Calculated properties

r²SCAN predicts that BaAu [#62] has a plasma frequency of 2.84 eV, a rms Fermi velocity of 4.02 ×10⁵ m/s, a resistivity times mean free path of 26.4 ×10⁻¹⁶ Ω m², a lowest plasma frequency of 2.63 eV, a highest plasma frequency of 3.20 eV and a resistivity times mean free path along best axis of 21.3 ×10⁻¹⁶ Ω m².

r²SCAN+rVV10 gives Ba6Ag2Al [#69] a volume of 43.5 Å³/atom.

r²SCAN gives Sc2PtAl8 [#123] a calculated band gap of 0.00 eV.

r²SCAN+U predicts that BiVO(PO4) [#2] has an electron effective mass of 1.70 m_e.

r²SCAN predicts that CaLaIr2Al [#44] has an elastic constant (C44) of 23.9 GPa, an elastic constant (C55) of 36.4 GPa and an elastic constant (C66) of 47.1 GPa.

HSE06 gives RaIrF6 [#166] a calculated least direct gap of 2.14 eV.

r²SCAN gives Sc6C3P [#11] a states at the Fermi level of 0.40 per eV per atom.

r²SCAN+rVV10 gives RbAuPSeS2 [C2/m] a calculated least direct gap of 1.74 eV and a calculated band gap with spin-orbit coupling of 1.64 eV.